- Mg2 O4 Ta1 in Cm, #8: r²SCAN formation energy -2.9 eV per atom
- Y6Co3Ni in Pmn21: r²SCAN largest atomic moment 1.44 μB, magnetisation 0.00 T, size of the spin polarisation at Fermi level 0.00 %, lead of parallel spins over the best other order -19 meV per magnetic atom
- Ba2 Ni1 O6 Th1 in Fm-3m, #225, compare: mixture: RPBE volume in RPBE 15.13 Å³ per atom, formation energy in RPBE -2.270 eV per atom
- Ag2 Bi2 O3 in P2, #3: r2SCAN+rVV10 net magnetic moment 0.0 μB per atom
- Bi1 O5 Sr3 in P1, #1: r²SCAN formation energy -2.4 eV per atom
- Ba3 Li1 Nb4 O15 Ru1 in Pmc2_1, #26: PBEsol+DMFT at 600 K, paramagnetic mass enhancement by DMFT 1.71, electronic heat capacity coefficient γ by DMFT, per formula unit 10.6 mJ/(mol K²), largest instantaneous local moment along one axis by DMFT 1.39 μB, paramagnet's largest lasting local moment along one axis by DMFT 0.45 μB, paramagnet's gap by DMFT 0.0 eV
- PdTe4 in C2: r2SCAN+rVV10 formation energy -0.2 eV per atom
- Bi2O3 in Pc: r²SCAN density 9.22 g/cm³, cohesive energy 3.81 eV/atom [measured: Bi2O3 (P21/c): cohesive energy 1735.6 kJ/mol (298.15 K, enthalpy of atomisation at 298 K); Bi2O3 (α (bismite), P21/c): density 9.371 g/cm³ (X-ray)]
- Bi2 Cu1 In1 O6 in P2_1/c, #14: r2SCAN+rVV10 density 8.52 g/cm³, energy above competing phases 85 meV/atom, cohesive energy 4.15 eV/atom
- Mn7 Nb3 V2 in P4/mmm, #123, (102) surface plane: r²SCAN work function 3.8 eV
- C1 Ca1 F1 Sb1 in P2_1/c, #14: r²SCAN density 4.13 g/cm³, energy above competing phases 65 meV/atom, cohesive energy 5.08 eV/atom, states at Fermi level 0.12 per eV per atom
- Mg2VO4 in Imma: r²SCAN formation energy -2.9 eV per atom
- Ge4 Nb11 in C2/m, #12, treated as non-magnetic: r²SCAN volume 17 Å³ per atom
- O5 Ti2 Zn2 in P2_1/m, #11: r2SCAN+U (remark: the magnetic order is undecided) net magnetic moment 0.2 μB per atom
- Cr1 Ge1 Tm1 in P-62m, #189: r²SCAN formation energy -0.6 eV per atom
- Cs2PtH6 in Fm-3m: r²SCAN volume 20 Å³ per atom